[r2SCAN on r2SCAN+rVV10 geometries] clean Si(100)-p(2×2) with buckled dimers, surface Si atom (bonded to 3 Si, and to C of the adsorbate; 0.3 Å below the adsorbate-free surface's top heavy atom) beside reacted AlHMe2 (split into CH4Al (on Si) and CH3 (on Si)), surface concentration Γ = 0.85 nm⁻² (remark: other products may be lower): Bader charge of Si (ground state) = 0.66 e, Bader charge of Si (with the core hole, counting its charge) = -0.70 e
[r2SCAN meta-GGA] low quartz (silicon(IV) oxide), Ge–As defect pair (Ge_{Si}–As_{Si}), defect charge of -1: Bader charge of Si (one atom 3.4 Å from the defect's centre) = 3.23 e, Bader charge of Si (one atom 3.5 Å from the defect's centre) = 3.25 e, Bader charge of Si (one atom 3.7 Å from the defect's centre) = 3.23 e, Bader charge of Si (one atom 4.0 Å from the defect's centre) = 3.25 e, Bader charge of Si (mean over 2 atoms 4.3 Å from the defect's centre) = 3.25 e, Bader charge of O (mean over 2 atoms 4.5 Å from the defect's centre) = -1.63 e
[r2SCAN on r2SCAN+rVV10 geometries] NH2/NH-terminated a-Si3N4 (4.3 NH2 nm⁻², 4.3 NH nm⁻²), surface Si atom (bonded to 3 N, and to O of the adsorbate; 2.3 Å below the adsorbate-free surface's top heavy atom) beside reacted Mo(CO)6 (turned into C6H2MoNO6 (with NH2 from the slab, on Si)), surface concentration Γ = 0.86 nm⁻² (remark: one small patch, and a learned potential made the glass; the surface is metastable, as it has a lower form; other products may be lower): Bader charge of Si (ground state) = 3.13 e, Bader charge of Si (with the core hole, counting its charge) = 3.20 e
[r2SCAN meta-GGA] 4H-carborundum, H–Ge defect pair (H_{i}–Ge_{Si}), 4H polytype, charge +1, on the Si site with 4 C at 1.89 to 1.90 Å, atom: Si with 4 C at 1.84 to 2.03 Å, 1.8 Å from the defect: Bader charge of Si (ground state) = 2.76 e, change in the Bader charge of Si (from the perfect crystal) = -0.01 e